First-principles data

Ba2TiNbS6 (P-3m1)
functional: r2SCAN+rVV10
asymmetry η of the gradient at Ti: 0.00
quadrupole coupling of ⁴⁹Ti: 27.45 MHz